Calculated properties

compound; space group; method; result
PuCaLi2Cl8; P-1, triclinic; r2SCAN+U; magnetization 0.14 T
CuNi2; Immm, orthorhombic; DFT (r2SCAN); "magnetization 0.45 T; spin polarization at the Fermi level -74 %"
WI2Cl2; Cmmm, orthorhombic; r2SCAN+U+rVV10; magnetization 0.15 T
CoFeW; Imma, orthorhombic; DFT (r2SCAN); "magnetization 1.25 T; spin polarization at the Fermi level -7 %"
CoTaP; Pnma, orthorhombic; DFT (r2SCAN); "magnetization 0.23 T; spin polarization at the Fermi level 13 %"
AlCoFe6; Cmmm, orthorhombic; DFT (r2SCAN); "magnetization 2.16 T; spin polarization at the Fermi level -17 %"
PtTaTi2N; P4/mmm, tetragonal; DFT (r2SCAN); "magnetization 0.16 T; spin polarization at the Fermi level 38 %"
Mg4ScY; F-43m, cubic; DFT (r2SCAN); "magnetization 0.069 T; spin polarization at the Fermi level 42 %"
WBa2KO6; P2_1/c, monoclinic; DFT (r2SCAN); "magnetization 0.069 T; spin polarization at the Fermi level -100 %"
Ba6P2SBr2; C2/m, monoclinic; r2SCAN+rVV10; "magnetization 0.025 T; spin polarization at the Fermi level -19 %"
In4Ir4Gd16O; F-43m, cubic; DFT (r2SCAN); "magnetization 0.28 T; spin polarization at the Fermi level 3 %"
UFeCsSe3; Cmcm, orthorhombic; r2SCAN+rVV10; "magnetization 0.066 T; spin polarization at the Fermi level -100 %"
W2CsO6; I4_1/amd, tetragonal; r2SCAN+U; "magnetization 0.084 T; spin polarization at the Fermi level 100 %"
Ta2NiRh5; Pbam; DFT (r2SCAN); "magnetization 0.032 T; spin polarization at the Fermi level 11 %"
A-site-ordered perovskite Mn4Cu3EuO12; -; r2SCAN+U; "magnetization 0.22 T; spin polarization at the Fermi level -12 %"
CrZn2F6; P2_1/c, monoclinic; r2SCAN+U; magnetization 0.41 T
RbK3Pd2As2; Pm; r2SCAN+rVV10; "magnetization 0.054 T; spin polarization at the Fermi level -41 %"
AuNi2AgO4; P-6m2, hexagonal; r2SCAN+U; "magnetization 0.26 T; spin polarization at the Fermi level 65 %"
BaPuB2O6; R-3, rhombohedral; DFT (r2SCAN); magnetization 0.33 T
Li3VF6; Pna21; r2SCAN+U; magnetization 0.23 T
Fe3O2F4; Pm, monoclinic; r2SCAN+U; magnetization 0.11 T
Tl2LaCeSe4; P2/m; r2SCAN+rVV10; magnetization 0.046 T
La7Ru2Sn2; Imm2; DFT (r2SCAN); "magnetization 0.040 T; spin polarization at the Fermi level 18 %"
Eu3Ge5; Cmcm, orthorhombic; DFT (r2SCAN); "magnetization 0.43 T; spin polarization at the Fermi level 8 %"